Computed values

According to MACE-MPA-0 (machine-learned potential), CuNi2O3 (#63) (remark: doubtful: it relaxed to a cell whose proportions differ from the given one's by over 8%) has a cell volume per atom of 10 Å3/atom.